| compound | space group | case | theory | result |
|---|---|---|---|---|
| trigonal strontium aluminum silicide (SrAl₂Si₂) | P3̄m1, No. 164 | +1% uniaxial strain parallel to [0001] | DFT-PBEsol | wavenumber of the lowest-lying optical phonon at the Brillouin zone centre (negative if imaginary) 107.0 cm^-1 |
| hexagonal BVC₂ | P6₃mc, No. 186 | - | RPBE | wavenumber of the lowest-lying optical phonon at the Brillouin zone centre (negative if imaginary) -36.87 cm^-1 |
| tetragonal ordered Ge₀.₉Si₀.₁ | I4̄m2, No. 119 | applied [001]–[100] shear of +3.6% | Tersoff (force field) | wavenumber of the lowest-lying optical phonon at the Brillouin zone centre (negative if imaginary) 80.91 cm^-1 |
| trigonal In₂AlN₂Sb | P3m1, No. 156 | - | PET-OMAD-S (machine-learned potential) | wavenumber of the lowest-lying optical phonon at the Brillouin zone centre (negative if imaginary) 25.83 cm^-1 |
| Pb4C3Ge | P-43m | - | DFT (r2SCAN) | wavenumber of the lowest-lying optical phonon at the Brillouin zone centre (negative if imaginary) 58.22 cm^-1 |
| trigonal hafnium tungsten nitride (HfW₂N₃) | P3̄m1, No. 164 | - | PET-MAD-S 1.6 (machine-learned potential) | wavenumber of the lowest-lying optical phonon at the Brillouin zone centre (negative if imaginary) -77.38 cm^-1 |
| trigonal ordered In₀.₅Ga₀.₅As | P3m1, No. 156 | - | DFT-PBEsol | wavenumber of the lowest-lying optical phonon at the Brillouin zone centre (negative if imaginary) 44.43 cm^-1 |
| GaAlNP | P3m1 | -1% biaxial strain in the (10-10) plane | PET-OMAD-S (machine-learned potential) | wavenumber of the lowest-lying optical phonon at the Brillouin zone centre (negative if imaginary) 108.1 cm^-1 |
| rhombohedral ordered PdGe₀.₂₅Si₀.₇₅ | R3, No. 146 | - | PET-OMat-S (machine-learned potential) | wavenumber of the lowest-lying optical phonon at the Brillouin zone centre (negative if imaginary) 66.06 cm^-1 |
| ScInN2 | R-3m | - | DFT-PBE | wavenumber of the lowest-lying optical phonon at the Brillouin zone centre (negative if imaginary) 97.30 cm^-1; average high-frequency dielectric constant 9.948 |
| orthorhombic B₃Al₃P₅As | Pmm2, No. 25 | - | MACE-MPA-0 (machine-learned potential) | wavenumber of the lowest-lying optical phonon at the Brillouin zone centre (negative if imaginary) 76.18 cm^-1 |
| Pb3Hf3N8 | Imm2 | - | PET-OMAD-S (machine-learned potential) | wavenumber of the lowest-lying optical phonon at the Brillouin zone centre (negative if imaginary) 36.41 cm^-1 |